1. beta-cadmium indium selenide [#82]: hybrid DFT (HSE06) calculated energy gap 1.85 eV; vs expt.: band gap 1.3 eV (β, indirect, absorption edge)
2. Sr<sub>2</sub>ScZrAs<sub>4</sub> [#10]: r²SCAN+rVV10 D(E<sub>F</sub>) 0.32 per eV per atom
3. Ag<sub>3</sub>Ga [#44]: DFT (r2SCAN) unscreened Drude plasma energy 7.59 eV, lowest unscreened intraband plasma energy over electric-field directions 7.25 eV, plasmonic quality factor −ε<sub>1</sub>/ε<sub>2</sub> at 633 nm 1.1, percentage of solar radiation absorbed by an opaque slab 21 %, luminous transmittance of a 10 nm thick film 23 %, width of the hyperbolic region 0.00 eV
4. BaPdPtGa2 [I-4m2]: DFT (r2SCAN) Bader volume averaged over Ba sites 26.1 Å3, Bader volume averaged over Pd sites 21.3 Å3, Bader volume averaged over Pt sites 25.1 Å3, Bader volume averaged over Ga sites 18.5 Å3